First-principles data

Calculations on Cs2 H6 Sn1 in P-3m1 with r2SCAN+SOC yield an average electron effective mass of 0.40 m_0.
With PET-MAD-S 1.6 (machine-learned potential), we obtain for Cd2GeS4 in I-4 a heat of formation of -0.65 eV per atom.
With HSE12, we obtain for Ba5 In1 in P4/mmm a lowest zone-center optical phonon frequency (negative if imaginary) of 21.53 cm⁻¹.
Calculations on Au1 Nb2 Pt1 in P4/mmm with r2SCAN-L (remark: doubtful) yield a density of electronic states g(E) within roughly 0.2 eV on either side of the Fermi level of 0.687 states/eV per atom and an avg. Fermi velocity v$_{F}$ of 4.516 10⁵ m/s.
As measured, unstrained BeTe (F-43m) has a smallest direct gap of 4.1 eV (298 K). Calculations on zinc-blende BeTe (shear strain of +6.75% between the [110] and [001] directions) with DD-RSH-CAM yield a calculated minimum direct band gap of 3.875 eV.
Calculations on As1 Ge1 Mg1 P1 in I2$_{1}$2$_{1}$2$_{1}$ with r2SCAN+D3(BJ) (remark: doubtful: it includes the strain energy of another functional's geometry) yield a heat of formation of -0.37 eV per atom.
With DFT (r2SCAN), we obtain for Zr2GaP in R-3m a lattice parameter along the a axis of 3.734 Å, a unit-cell edge length c of 19.27 Å, a density ρ of 6.061 g/cc and an average nearest-neighbor distance of 2.661 Å.
Calculations on ordered GeS$_{0.5}$Se$_{1.5}$ in Cm ((001) biaxial strain, ε = -2.4%) with r2SCANh yield a calculated minimum direct band gap of 2.019 eV.